formula; symmetry; case; functional; distance of the chromium atom from its nominal lattice position [angstrom]
4H-carborundum; P6₃mc; Cr-for-C substitution, 4H phase, k site of the C sublattice, charge state 0, spin moment 2 μ_B, Cr relaxed off-center as in a vacancy–interstitial complex; r2SCAN; 1.07